When PtPdSe2S2 (P21/c) is calculated with PET-MAD-S 1.6 (machine-learned potential) (remark: doubtful: it relaxed to a cell whose proportions differ from the given one's by over 8%), the isotropic shear modulus μ (Hill approximation) is 18.40 GPa, the Hill-averaged Young's modulus is 46.37 GPa, the Poisson's ratio (Hill) is 0.260, the polycrystalline P-wave velocity is 2.971 km/s, the transverse wave speed cT in a polycrystalline solid is 1.693 km/s and the ΘD (elastic) is 198.2 K. When cubic Si₃C₅ (P4̄3m) is calculated with DFT (LDA), the isotropic shear modulus μ (Hill approximation) is 227.2 GPa, the Hill-averaged Young's modulus is 526.1 GPa, the ΔH_mix from the Fd3̄m end members Si and C is 142.2 meV atom⁻¹, the Poisson's ratio (Hill) is 0.158, the empirically predicted hardness HV is 34.30 GPa and the polycrystalline P-wave velocity is 13.01 km/s. When rhombohedral GaAl₃In₄O₁₂ (R3) is calculated with MACE-MPA-0 (machine-learned potential), the isotropic shear modulus μ (Hill approximation) is 86.21 GPa, the Hill-averaged Young's modulus is 220.9 GPa, the maximum zone-centre vibrational frequency of the computational cell is 643.5 cm⁻¹, the Poisson's ratio (Hill) is 0.281, the polycrystalline P-wave velocity is 6.774 km/s and the transverse wave speed cT in a polycrystalline solid is 3.736 km/s. When monoclinic PdCoGe₂ (P2₁) is calculated with SevenNet-l3i5 (machine-learned potential), the isotropic shear modulus μ (Hill approximation) is 22.51 GPa, the Hill-averaged Young's modulus is 63.27 GPa, the Poisson's ratio (Hill) is 0.406, the polycrystalline P-wave velocity is 3.991 km/s, the transverse wave speed cT in a polycrystalline solid is 1.592 km/s and the ΘD (elastic) is 220.1 K.